Calculated properties

compound; symmetry; system; theory; remark; result; expt.
zirconium titanium carbide ZrTiC2; P4/mmm; -; DFT-LDA; -; "DOS near EF (about ±0.2 eV) 0.154 states/eV per atom; average vF 5.059 10⁵ m/s; energy per atom referenced to the C2/m structure 23.68 meV per atom"; -
BiIn4P2Sb; Cm; -; DFT (PBEsol); -; DOS near EF (about ±0.2 eV) 0.091 states/eV per atom; -
ilmenite TiFeO3; R-3; +3% biaxial strain in the (0001) plane, other dimensions held; DFT (PBE); -; "DOS near EF (about ±0.2 eV) 0.464 states/eV per atom; spin polarization P close to the Fermi level -100 %; largest atomic spin magnetic moment 3.550 μ_B; strain energy per atom 24.07 meV per atom; average in-plane stress (tensile positive) 12.21 GPa"; unstrained TiFeO3 (ilmenite, R-3): ordered moment = 4 μB (for Fe)
titanium iridium silicide Ti3IrSi4; Pm; -; DFT (PBEsol); -; DOS near EF (about ±0.2 eV) 0.559 states/eV per atom; -
intermetallic Ta3Nb5; Pmmm; -; MS2; -; DOS near EF (about ±0.2 eV) 1.441 states/eV per atom; -
titanium zirconium molybdenum carbide Ti2ZrMoC4; C2/m; -0.5% (001) biaxial strain; DFT (PBE); -; "DOS near EF (about ±0.2 eV) 0.344 states/eV per atom; strain energy per atom 1.082 meV per atom; average in-plane stress (tensile positive) -2.960 GPa"; -
cesium copper trichloride; P6_3/mmc; -; DFT (PBE); -; DOS near EF (about ±0.2 eV) 1.066 states/eV per atom; -
intermetallic IrAg2Ni; Pmm2; 12 GPa; DFT (PBE); -; DOS near EF (about ±0.2 eV) 0.889 states/eV per atom; -
C2Cd3Ga2Ge3; P-6m2; 3 GPa; r2SCAN meta-GGA; -; DOS near EF (about ±0.2 eV) 0.415 states/eV per atom; -
molybdenum mononitride; P6_3/mmc; -; DFT (PBEsol); doubtful: the average over energy may be far from the value at the Fermi level itself, and can even change the other way; DOS near EF (about ±0.2 eV) 0.376 states/eV per atom; -
cobalt nickel silicide CoNi3Si4; Pm; -; DFT (PBEsol); -; DOS near EF (about ±0.2 eV) 0.279 states/eV per atom; -
titanium cobalt nickel silicide TiCoNiSi6; P3m1; 2.5 GPa; DFT-LDA; -; DOS near EF (about ±0.2 eV) 0.263 states/eV per atom; -
O2PbRuS; P4/mmm; -; DFT (PBEsol); -; DOS near EF (about ±0.2 eV) 0.688 states/eV per atom; -
germanium; -; -; LDA+SOC; -; DOS near EF (about ±0.2 eV) 0.026 states/eV per atom; -
zinc-blende GeSn; -; -; revPBE; doubtful; DOS near EF (about ±0.2 eV) 0.048 states/eV per atom; -
tetranickel nitride; P-43m; -; DFT (PBEsol); -; DOS near EF (about ±0.2 eV) 0.894 states/eV per atom; -
Ti2Ag; I4/mmm; -; DFT (PBEsol); -; "DOS near EF (about ±0.2 eV) 0.721 states/eV per atom; average vF 3.260 10⁵ m/s"; -
SnSi3; P3m1; on the lattice of GeSi3; DFT (PBE); -; DOS near EF (about ±0.2 eV) 0.098 states/eV per atom; -
intermetallic In4GaBi5; R3m; +1.5% (0001) biaxial strain; PBE+D3(BJ); doubtful; DOS near EF (about ±0.2 eV) 0.117 states/eV per atom; -
AsErLaP; R3m; +1.5% strain along the [0001] axis, no transverse cell relaxation; DFT (PBE); doubtful; "DOS near EF (about ±0.2 eV) 0.898 states/eV per atom; spin polarization P close to the Fermi level -65.80 %"; -
titanium molybdenum silicide TiMoSi4; Amm2; -1.2% (100) biaxial strain; SCAN; -; DOS near EF (about ±0.2 eV) 0.590 states/eV per atom; -
hafnium tin sulfide HfSnS4; Cmmm; [100] axis strained uniaxially by -1.5%; DFT (PBEsol); -; "DOS near EF (about ±0.2 eV) 0.083 states/eV per atom; strain energy per atom 2.970 meV per atom; tension-positive uniaxial stress -2.716 GPa"; -
intermetallic Cr3Fe3Ir2; P-6m2; -; DFT (PBEsol); -; DOS near EF (about ±0.2 eV) 1.004 states/eV per atom; -
HfSe2Te2W; P-6m2; [11-20] axis strained uniaxially by +1%; PBE+D3(BJ); -; "DOS near EF (about ±0.2 eV) 0.576 states/eV per atom; strain energy per atom 0.021 meV per atom; tension-positive uniaxial stress 0.105 GPa"; -